When a Cl atom (in AlClHO; bonded to Al) of the adsorbed product of the step O-AlMeCl* + H2O → O-AlCl(OH)* + CH4 (earlier: AlMe2Cl monomer binds at O-H and loses Me as CH4) on amorphous InGaZnO$_{4}$ with 6.9 OH groups/nm² (at a coverage of 0.86/nm²) is calculated with PBEsol ΔSCF on r2SCAN+rVV10 geometries (remark: its lab check passed, but had no case like this; one small patch, and a learned potential made the glass; the surface is metastable, as it has a lower form; the product may have lower forms), the core-level Cl 2p3/2 binding energy (from the vacuum level of the adsorbate-free surface, calibrated to one measured line) is 204.14 eV.
When Mo(CO)6 adsorbed on a full inhibitor layer of benzotriazole (bound by benzotriazole + NH2* → C6H4N3* + NH3; 3.4 per nm²), less one molecule per cell, on amorphous Si$_{3}$N$_{4}$ film surface with NH$_{2}$ and NH site densities of 4.3 and 4.3 nm⁻², respectively (1.16 nm² supercell) is calculated with rev-vdW-DF2//r2SCAN+rVV10 (remark: not checked against measurements; one patch of a glass that a learned potential made; the slab has a lower form), the molecular adsorption energy (negative if bound) is -0.54 eV.
When an isolated pair of neutral O and Re atoms (lowest electronic state found, relative to the separate atoms) is calculated with scalar-relativistic Hartree-Fock (remark: not checked against measurements), the interaction energy (0.5 Å apart) is 884.3 eV, the interaction energy (0.6 Å apart) is 482.5 eV and the interaction energy (0.7 Å apart) is 266.6 eV.
When MgCu4In (F-43m) (r2SCAN structure) is calculated with HSE06 + Boltzmann transport with a constant mean free path (remark: not checked against measurements), the transverse orbital magnetoresistance Δρ/ρ (averaged over three axes, with field times mean free path at 100 T nm) is 2.0 %, the transverse orbital magnetoresistance Δρ/ρ (averaged over three axes, with field times mean free path at 1000 T nm) is 48 %, the longitudinal orbital magnetoresistance Δρ/ρ (averaged over three axes, with field times mean free path at 100 T nm) is 1.2 % and the longitudinal orbital magnetoresistance Δρ/ρ (averaged over three axes, with field times mean free path at 1000 T nm) is 25 %.
We ran ωB97X-D3(BJ) on gaseous Zn(OMe) (name: methoxozinc) and found that its Hirshfeld charge on the Zn atom is 0.35 e, its Hirshfeld charge on the methoxo ligand is -0.35 e, its Hirshfeld spin population on the Zn atom is 0.86 and its Hirshfeld spin population on the methoxo ligand is 0.14.
We ran optB88-vdW//rev-vdW-DF2 on the reaction H2* → 2 H* on Ru(0001) precovered with 1.3 chd per nm² (1.59 nm² cell, chd: 1,3-cyclohexadiene) (remark: the same calculation in rev-vdW-DF2 missed its lab check on clean surfaces' barriers; the search may have missed a lower arrangement of the layer) and found that its activation barrier from the adsorbed reactant is 0.01 eV, its reverse activation barrier from the separately adsorbed products is 0.67 eV and its energy of the transition state relative to the gas-phase reactant is -0.37 eV.
When an inhibitor layer of 2,2,6,6-tetramethyl-3,5-heptanedione (enol) (bound by Hthd → C11H19O2* + ½ H2) on clean (110) surface of tungsten (1.48 nm² supercell) is calculated with r2SCAN+rVV10 (remark: this method missed its lab check on layers' densities and losses; this form may be reached only by further steps), the saturation coverage (until sites run out or further molecules gain over 2.0 eV less than the first) is 1.3 molecules per nm².
We ran a collision-limit estimate on r2SCAN-D4//PBE0-D3(BJ) on the gas-phase reaction Sr(OAc)2 → Sr(OAc) + OAc (remark: not checked against measurements) and found that its log10 of an upper bound on the high-pressure rate constant in s⁻¹ (200 °C) is -35.6, its log10 of an upper bound on the high-pressure rate constant in s⁻¹ (300 °C) is -26.0 and its log10 of an upper bound on the high-pressure rate constant in s⁻¹ (400 °C) is -19.2.
We ran optB88-vdW//rev-vdW-DF2 on the reaction CH3CH(CH3)OH* → CH3CH(CH2)OH* + H* on Cu(111) (remark: the same calculation in rev-vdW-DF2 missed its lab check) and found that its activation barrier from the adsorbed reactant is 1.57 eV and its energy of the transition state relative to the gas-phase reactant is 0.95 eV.
We ran HSE06 on r2SCAN+rVV10 geometries on 180° domain wall on (100) in ferroelectric orthorhombic Pca2_1 Hf$_{0.5}$Zr$_{0.5}$O$_{2}$ with Hf substituted for Zr at the wall (wall preserving the tetragonal pattern and polar-layer registry, alternating cation layers stacked along c, defect of charge 0 at (0.5, 0, 0.5) in the nonpolar parent cell, one per 51 Å² of wall) (remark: not checked against measurements; the fixed cell favours places midway through a step) and found that its binding energy to the wall (positive if they attract) is 0.001 eV.
When HF attack on a Si(OH)$_{3}$-OGe(OH)$_{3}$ cluster representing oxidized SiGe with Si–O bond rupture in aqueous medium (1 M etchant, 3 more waters treated explicitly, associative channel) is calculated with PBE0-D3(BJ)/SMD//B3LYP-D4 (remark: this method missed its lab check; the change with temperature is unreliable), the log10 of the Eyring rate per bond in s⁻¹ (80 °C, 1 mol/L of etchant) is 3.9.
We ran ωB97M-V//ωB97X-D3(BJ) on the gas-phase dissociation CI → C + I (remark: not checked against measurements) and found that its bond dissociation energy at 0 K is 2.55 eV.
We ran RPBE//rev-vdW-DF2 on AlH(acac) adsorbed on Al-terminated RuAl(100) (acac: acetylacetonate) (remark: the same calculation in rev-vdW-DF2 missed its lab check) and found that its formation energy (against Al(s), CH4(g), H2O(g) and H2(g)) is 4.12 eV.
When the gas-phase dissociative electron attachment e⁻ + ZnCl(OPh) → ZnCl⁻ + OPh is calculated with r2SCAN-D4//ωB97X-D3(BJ) (remark: not checked against measurements), the thermochemical threshold energy at 0 K is 0.70 eV.
We ran RPBE on r2SCAN+rVV10 geometries on free-standing h-BN monolayer with one hexagonal ring removed and its 6 rim atoms each terminated with one H, plus one Cr adatom (remark: the same calculation in r2SCAN+rVV10 missed its lab check) and found that its binding energy (at its deepest site, against the free atom, positive if bound) is -0.05 eV, its energy relative to the free atom (at the transition state for passing through) is 1.06 eV, its energy relative to an adatom on the pristine sheet (at its deepest site) is -0.09 eV and its energy relative to an adatom on the pristine sheet (at the transition state for passing through) is 0.92 eV.
We ran HSE06 on cubic intermetallic LiRuIn$_{2}$ (Fm-3m) (remark: not checked against measurements) and found that its ballistic conductance per area (across the (001) plane) is 0.783 ×10¹⁵ S/m², its ballistic conductance per area (across the (110) plane) is 0.768 ×10¹⁵ S/m², its ballistic conductance per area (across the (111) plane) is 0.755 ×10¹⁵ S/m² and its ballistic conductance per area (mean over all planes) is 0.771 ×10¹⁵ S/m².
When a free-standing (101) slab of polar orthorhombic (Pca21) HfO$_{2}$ with 4 cation layers (polar c axis, 36 Å² surface cell with 3 H$_{2}$O adsorbed per face and 1 H⁺ moved from the P+ face to the P− face) is calculated with r2SCAN+rVV10 (remark: not checked against measurements), the mean cation Bader charge in cation layer 1 (counted from the polarization's positive face) is 2.66 e, the mean cation Bader charge in cation layer 2 (counted from the polarization's positive face) is 2.68 e, the mean cation Bader charge in cation layer 3 (counted from the polarization's positive face) is 2.67 e and the mean cation Bader charge in cation layer 4 (counted from the polarization's positive face) is 2.66 e.
When the twin boundary on the (411) plane in C11b MoSi$_{2}$ is calculated with r2SCAN, the radius of the largest interstitial hole, to the nearest nucleus is 2.17 Å.
When the reaction C5H15N2Si* + H* → CH4 + C4H12N2Si* at a full inhibitor layer of tris(dimethylamino)(methyl)silane (bound by SiMe(NMe2)3 + H* → SiC5H15N2* + C2H7N; 1.4 per nm²) on amorphous SiO$_{2}$ with 4.1 OH/nm² (1.45 nm² supercell) is calculated with transition-state theory on optB88-vdW//r2SCAN+rVV10 (remark: r2SCAN+rVV10 missed its lab check on layers' densities and losses; one patch of a glass that a learned potential made; the slab has a lower form), the Arrhenius activation energy of desorption of the gaseous product (250 °C) is 0.13 eV and the log10 of the rate constant of desorption of the gaseous product in s⁻¹ (250 °C) is 11.0.
When Hf$_{0.5}$Zr$_{0.5}$O$_{2}$ + 18.8 at.% Lu (cation basis), orthorhombic Pbca, antipolar, with 4.69% of O sites empty to balance the dopant charge (σ = 0, single SQS configuration, Hf$_{13}$Zr$_{13}$Lu$_{6}$O$_{61}$) is calculated with r2SCAN+rVV10 (remark: a more distorted form of the stress-free antipolar phase is lower), the volume per cation site is 33.88 Å³.
When amorphous In-Al oxide (In:Al = 2:1) is calculated with HSE06 (remark: a learned potential made the glass; not checked against measurements), the share of the lowest empty state on In is 40 %, the share of the lowest empty state on Al is 6 % and the share of the lowest empty state on O is 54 %.
When CH$_{3}$C(CH)O* → CH$_{3}$CO* + CH* on Ir(111) is calculated with harmonic transition-state theory on RPBE//rev-vdW-DF2, the log10 of the forward rate constant in s⁻¹ (200 °C) is 5.1, the log10 of the forward rate constant in s⁻¹ (300 °C) is 6.4, the log10 of the forward rate constant in s⁻¹ (400 °C) is 7.3 and the log10 of the backward rate constant in s⁻¹ (300 °C, per site at unit coverages) is 1.8.
We ran HSE06 + one-dimensional multiphonon theory on the P vacancy (V$_{P}$) in InP (indium phosphide) (M$_{tot}$ = 0 μ_B at q = +1, M$_{tot}$ = 1 μ_B at q = 0) (remark: one charge is never the lowest (negative U); other routes probably dominate; such values missed their lab check badly, and real capture can be far faster) and found that its direct multiphonon capture cross-section at 300 K (electron capture at charge +1) is 2.7e-15 cm², its direct multiphonon capture cross-section at 150 K (electron capture at charge +1) is 1e-15 cm², its direct multiphonon capture cross-section at 450 K (electron capture at charge +1) is 3.1e-15 cm², its direct multiphonon capture coefficient at 300 K (electron capture at charge +1) is 1.1e-07 cm³/s and its activation energy of the capture cross-section near 300 K (electron capture at charge +1) is 0.02 eV.
We ran r2SCAN+rVV10 on Lu-doped m-HfO$_{2}$ (P21/c), 12.5 cat% Lu, with 3.12% compensating O vacancies (σ = 0, single SQS configuration, Hf$_{28}$Lu$_{4}$O$_{62}$) (remark: not checked against measurements) and found that its Hill bulk modulus is 200 GPa and its Hill shear modulus is 94 GPa.